Computed values

GaLa<sub>2</sub>Rh<sub>2</sub> (Immm) by r2SCAN → E<sub>form</sub> -0.8 eV atom⁻¹
CaYOF3 (R3m) by r2SCAN → D<sub>calc</sub> 4.25 g cm⁻³, energy above the lowest-energy combination of other phases 36 meV atom⁻¹, cohesive energy (E<sub>coh</sub>) 6.14 eV atom⁻¹
AlLa<sub>2</sub>O<sub>6</sub>Sc(11-20) slab (R-3), against: InP by r2SCAN → ionization energy (IE) calculated with a semilocal XC functional 6.40 eV, electron affinity at the semilocal level 1.51 eV
SrNi2Si2 (I4/mmm), (001) surface, no spin by r2SCAN → γ<sub>surf</sub> 1.1 J m-2
Ba<sub>2</sub>O<sub>6</sub>SbTa (Fm-3m) by r2SCAN → D<sub>calc</sub> 7.22 g cm⁻³, energy above the lowest-energy combination of other phases 126 meV atom⁻¹, cohesive energy (E<sub>coh</sub>) 5.86 eV atom⁻¹
KCdCl3 (Pnma) by HSE06 → calculated direct gap E<sub>g</sub>^dir 5.23 eV
HgCr2O7 (C2) by r2SCAN+rVV10 → V/N 16 Å3/atom
orthorhombic MoPRu by r2SCAN → magnetic moment 0.0 μB/atom
BiCl<sub>6</sub>Cs (R-3) by vdW-DF3-opt2 → D<sub>calc</sub> 3.90 g cm⁻³
Heusler GaNi<sub>2</sub>Zr (Fm-3m) by PBE → E<sub>form</sub> -0.5 eV atom⁻¹
C: diamond with 1 S, 2 Si and 1 H added, and 3 C removed, in charge state −1, structure 78d255 by our DFT code (PBEsol) → relative energy (starting structure = 0) -0.92 eV
InNi<sub>2</sub>Ti<sub>2</sub> (P4/mbm) by r2SCAN → magnetic moment 0.0 μB/atom
FLaTe (P6<sub>3</sub>/mmc) by an optimally tuned hybrid with spin-orbit coupling → calculated band-gap energy 1.8 eV
cesium rubidium potassium fluoride (CsRb2KF4) (P4/mmm) by BEEF-vdW → magnetic moment 0.0 μB/atom
CsGe<sub>4</sub>Pt<sub>4</sub> (I4/m) by PBE → E<sub>form</sub> -0.4 eV atom⁻¹
RhSn (Pnma) by r2SCAN → calculated band-gap energy 0.0 eV
Si: silicon with 1 C added and 3 Si removed, in charge state −2, structure e96441 by our DFT code (PBEsol) → relative energy (starting structure = 0) -0.08 eV
GaAs with 10^18.16 beryllium dopant atoms per cubic centimetre, synthesized at 400 °C with the anion share set to 0.7 by VASP (PBEsol with hybrid band edges) → log10 of the hole concentration in cm⁻³ 18.16, acceptor level above the valence band maximum 0.0202 eV, log₁₀ of the charge carried by compensating defects in e per cm³ 13.15, supersaturation Δμ -0.297 eV
Ba2GeS4 (P21/m), P on S's site by r2SCAN+rVV10, against HSE06's band edges → donor ionization energy 2.03 eV, acceptor ionization energy of the dopant 1.46 eV, deepest defect level measured from the nearest band edge 1.46 eV
I<sub>4</sub>InLu (P2/c) by r2SCAN → calculated direct gap E<sub>g</sub>^dir 2.99 eV
BaPtP (P-6m2) by r2SCAN → E<sub>form</sub> -1.2 eV atom⁻¹
PS<sub>4</sub>Y (C2/m) by r2SCAN+rVV10 → D<sub>calc</sub> 2.77 g cm⁻³, cohesive energy (E<sub>coh</sub>) 4.52 eV atom⁻¹
EuZn2Sb2 (No. 164) by r2SCAN+rVV10 → E<sub>form</sub> -0.6 eV atom⁻¹
rock-salt HgTe (Fm-3m) by PBE → calculated band-gap energy 0.0 eV; vs expt.: HgTe (phase not stated): band gap = 0.0 eV (zero-gap material)